First-principles data

1. CdSb2Si (space group P-4m2, no. 115): r²SCAN+rVV10 volume 30.1 Å³ per atom